Computed values

Ir1 Li1 Se2 [#164] by MACE-MPA-0 (machine-learned potential) => bulk modulus 45 GPa
RbCO3 [R-3c] by DFT (PBEsol) => bulk modulus 15 GPa
C5 Ta1 Ti4 [#87] by DFT (PBEsol) => bulk modulus 284 GPa
Al3 Cu1 Y2 [#8] by DFT (PBEsol) => bulk modulus 83 GPa
Co4 Cr3 Zn1 [#166] by MACE-MPA-0 (machine-learned potential) => bulk modulus 165 GPa
In3AlGaSb5 [Cm] by DFT (PBEsol) => bulk modulus 46 GPa
Cu4 Te4 Ti1 [#121] by HISS => bulk modulus 49 GPa
Al5 As5 In2 Sb2 [#160] by PET-MAD-S 1.6 (machine-learned potential) => bulk modulus 59 GPa
Mg1 Pb2 Se6 Sn3 [#12] by MACE-MPA-0 (machine-learned potential) => bulk modulus 38 GPa
As1 In6 N2 P1 Sb2 [#8] by PET-OMAD-S (machine-learned potential) => bulk modulus 59 GPa
Pb3 S1 Se2 [#164] by r2SCAN meta-GGA => bulk modulus 54 GPa
Au1 Cu1 In1 [#74] by DFT (PBEsol) => bulk modulus 99 GPa
Ag1 Pd1 Ti2 [#123] by MACE-MPA-0 (machine-learned potential) => bulk modulus 133 GPa
La6 N1 O1 Sn2 [#225] by HSE12s => bulk modulus 76 GPa
Co1 Ir1 Mg1 Zr1 [#216] by DFT (PBEsol) => bulk modulus 169 GPa
SnPtS2Te2 [P2/m] by optB88-vdW => bulk modulus 35 GPa
YPt2Pd [P4/mmm] by PET-OMat-S (machine-learned potential) => bulk modulus 152 GPa
Al2 Cu1 Ga1 La1 [#44] by MACE-MPA-0 (machine-learned potential) => bulk modulus 76 GPa
ordered Mg0.2Zn0.8Te [#82] by PET-OMAD-S (machine-learned potential) => bulk modulus 46 GPa
C5 V2 W3 [#38] by DFT (PBEsol) => bulk modulus 357 GPa
Ga1 In1 Se2 Te2 Zn1 [#5] by MACE-MPA-0 (machine-learned potential) => bulk modulus 32 GPa
Ga1 Mo1 O4 [#109] by DFT (PBEsol) => bulk modulus 219 GPa
As1 Bi3 F4 O4 [#1] by SevenNet-0+D3(BJ) (machine-learned potential) => bulk modulus 26 GPa
Mg4 Se2 Sn1 Te3 [#160] by PET-OMAD-S (machine-learned potential) => bulk modulus 52 GPa
Mg1 Mo1 O4 [#63] by rVV10 => bulk modulus 63 GPa
LaCrSi2 [Cmcm] by DFT (PBEsol) (remark: not the ground state) => bulk modulus 107 GPa
As1 Ba2 O6 Sb1 [#225] by MACE-MPA-0+D3(BJ) (machine-learned potential) => bulk modulus 128 GPa
Ir3 Ni1 [#221] by MACE-MPA-0 (machine-learned potential) => bulk modulus 341 GPa
F6 Re1 Sr1 [#148] by DFT (PBEsol) => bulk modulus 6 GPa
Br5 I1 In1 La1 Na2 [#1] by PET-MAD-S 1.6 (machine-learned potential) => bulk modulus 15 GPa
Ba1 Li1 Sn1 [#194] by MACE-MPA-0 (machine-learned potential) => bulk modulus 11 GPa
O8 Si2 Ti1 Zr1 [#71] by DFT (PBEsol) => bulk modulus 249 GPa